Calculated properties

compound & symmetry & system & observed & functional & result \\
\hline
CdZn26O27 & F-43m & - & - & HSE06 & volume per atom 12.1 A^3/atom \\
Zr$_5$MoN$_6$(10$\bar{1}$) slab & C2/m & - & - & r2SCAN & workfunction 2.22 eV \\
Sc$_4$O(041) slab & Cmce & - & - & RPBE & DFT (RPBE) adsorption energy for H* -1.09 eV \\
TiCu$_2$ & Cmcm & - & - & r2SCAN & K$_0$ 150 GPa \\
Na$_3$Ba$_7$Ir$_2$ & Cmmm & - & - & r2SCAN & theoretical density 4.00 g cm⁻³; ΔE vs. competing phases 8 meV/atom; E$_{coh}$ 2.80 eV/atom; N(E$_F$) 0.75 per eV per atom \\
Nb$_2$CAs MAX phase(20$\bar{2}$1) slab & - & - & - & r2SCAN & surface energy σ 1.92 J m⁻² \\
2H-niobium diselenide & - & - & - & r2SCAN+rVV10 & exfoliation energy 22.64 meV Å⁻² \\
stannite CuZn2InS4 & I-42m & - & - & r2SCAN & electron density-of-states effective mass 0.17 mₑ; hole DOS mass 2.30 mₑ; minimum energy separation to the next conduction band for states near the CBM 1.50 eV; electron effective mass in the lightest direction 0.17 mₑ; largest principal value of the conduction-band effective mass tensor 0.19 mₑ; absolute CBM offset between spin channels 0.00 eV \\
TlHP$_2$O$_7$(110) slab & P2$_1$/c & - & - & r2SCAN+rVV10 & surface energy σ 0.62 J m⁻² \\
LaHfN$_2$(10$\bar{1}$4) slab & R$\bar{3}$m & sites: 1 & - & RPA, on RPBE's structures & RPA adsorption energy of F -2.42 eV \\
ZrGeSb & P4/nmm & - & - & derived from r2SCAN, and from the RPA on the lowest face (on RPBE's orbitals, with r2SCAN's relaxation) & shear modulus–atomic spacing product normalised to the RPA surface energy γ$_{RPA}$ 19.9 \\
Mn & Im-3m & - & Mn (I-43m): shear modulus = 76.52 GPa (298 K), Young's modulus = 200 GPa (293 K) & r2SCAN & shear modulus of elasticity 54 GPa; Young's modulus of elasticity 132 GPa \\